Computed values

Y₃PtAg₂ (103) (P4/mmm, no. 123) | r²SCAN | specific surface energy: 1.05 J/m2
tetragonal Mo2B (I4/mcm), (211) surface | r²SCAN | specific surface energy: 3.08 J/m2
GaGeSb (P-3m1), (01-11) surface | r²SCAN+rVV10 | specific surface energy: 0.79 J/m2
GeAsSe (Pnna), (001) surface | r²SCAN+rVV10 | specific surface energy: 0.15 J/m2
Hf3TiN2 (Amm2), (001) surface | r²SCAN | specific surface energy: 2.27 J/m2
half-Heusler ZrIrAs (110) | r²SCAN | specific surface energy: 1.81 J/m2
HfTaRe (010) (Imma, no. 74) | r²SCAN | specific surface energy: 3.10 J/m2
YIn₃Al₈Sb₁₂ (100) (P1, no. 1) | r²SCAN | specific surface energy: 0.63 J/m2